rSCAN gives Al4N3Sb (P-4m2) a N(E) within ~0.2 eV of E<sub>F</sub> of 0.296 states/eV per atom. r²SCAN gives NbRu<sub>2</sub>Ni (P4/mmm, #123) a N(E) within ~0.2 eV of E<sub>F</sub> of 0.786 states/eV per atom and a Fermi-surface average of v<sub>F</sub> of 4.484 10⁵ m/s. HSE06 predicts that CuInGaTe4 (P222) has a N(E) within ~0.2 eV of E<sub>F</sub> of 0.437 states/eV per atom. r²SCAN predicts that V6CrMn (Cmmm) (at 5 GPa) has a N(E) within ~0.2 eV of E<sub>F</sub> of 1.177 states/eV per atom. optB88-vdW predicts that Co (I4/mmm, #139) has a N(E) within ~0.2 eV of E<sub>F</sub> of 1.323 states/eV per atom, a Fermi-surface average of v<sub>F</sub> of 3.432 10⁵ m/s, a spin polarisation of the electronic states near the Fermi level of -78.57 % and a max. atomic spin moment m<sub>s</sub> of 1.709 μB. Experimentally, Co (P63/mmc) has an ordered moment of 1.72 μB (for Co, 0 K, neutron diffraction). optB88-vdW gives La<sub>2</sub>Au<sub>4</sub>Zn<sub>2</sub>AlGa (C222, #21) (+5.4% shear strain between [100] and [010]) (remark: doubtful: the k-mesh, or the interpolation on it, may be too coarse) a N(E) within ~0.2 eV of E<sub>F</sub> of 0.661 states/eV per atom. PBEsol+SOC predicts that WPt<sub>7</sub> (Fm-3m, #225) (remark: doubtful) has a N(E) within ~0.2 eV of E<sub>F</sub> of 1.214 states/eV per atom. rSCAN predicts that RuSn2 (I4/mcm) (-2.4% uniaxial strain along [100]) has a N(E) within ~0.2 eV of E<sub>F</sub> of 0.554 states/eV per atom. LDA gives YMnSb2 (P4/nmm) a N(E) within ~0.2 eV of E<sub>F</sub> of 0.910 states/eV per atom and a max. atomic spin moment m<sub>s</sub> of 2.965 μB. LDA (VWN) gives Rb (I4<sub>1</sub>/amd, #141) a N(E) within ~0.2 eV of E<sub>F</sub> of 0.856 states/eV per atom and a Fermi-surface average of v<sub>F</sub> of 6.509 10⁵ m/s. optB88-vdW predicts that V<sub>3</sub>Re<sub>2</sub>Al (P4/mmm, #123) has a N(E) within ~0.2 eV of E<sub>F</sub> of 0.865 states/eV per atom, a spin polarisation of the electronic states near the Fermi level of 29.92 % and a max. atomic spin moment m<sub>s</sub> of 0.635 μB. HSE06 gives WRhNi2 (P4/mmm) (on the lattice of TaRhNi2) a N(E) within ~0.2 eV of E<sub>F</sub> of 0.431 states/eV per atom, a spin polarisation of the electronic states near the Fermi level of 71.93 %, a G<sub>Hill</sub> of 69.14 GPa, a modulus of elasticity (Hill average) of 187.8 GPa, an elastic stiffness c11 of 317.0 GPa and an elastic stiffness c12 of 181.4 GPa. PBEsol gives GeSiC<sub>3</sub> (Imm2, #44) a N(E) within ~0.2 eV of E<sub>F</sub> of 0.082 states/eV per atom. PBEsol gives InS (Pm-3m, #221) a N(E) within ~0.2 eV of E<sub>F</sub> of 0.234 states/eV per atom and a Fermi-surface average of v<sub>F</sub> of 11.24 10⁵ m/s. HSE12s gives In<sub>3</sub>Se<sub>4</sub> (R-3m, #166) (-3.6% uniaxial strain along [1-100], other dimensions held) a N(E) within ~0.2 eV of E<sub>F</sub> of 0.149 states/eV per atom. r²SCAN predicts that rock-salt HgS (Fm-3m) has a N(E) within ~0.2 eV of E<sub>F</sub> of 0.446 states/eV per atom, a Fermi-surface average of v<sub>F</sub> of 5.134 10⁵ m/s and a relative energy E<sub>rel</sub> (reference: R3m structure) of 149.8 meV atom⁻¹.